Calculated properties

Calculations on SnCuNi [Imma] (external pressure of 4.5 GPa) with HSE03 yield a theoretical band gap Eg of 0.00 eV.